Calculated properties

1. CuNiRuNb [#47]: MACE-MPA-0 (machine-learned potential) bulk modulus 233 GPa
2. AlNaSbH [#186], lattice fixed to that of NaAlAsH: r2SCAN meta-GGA (remark: without LO-TO splitting) maximum zone-center phonon frequency (no LO-TO splitting) 1752 cm^-1
3. SnHgSr [#186], -1% [0001] uniaxial strain: BEEF-vdW atomic volume 30.9 Å³/atom
4. GeSi10C [#156]: DFT (PBEsol) (remark: without LO-TO splitting) maximum zone-center phonon frequency (no LO-TO splitting) 718 cm^-1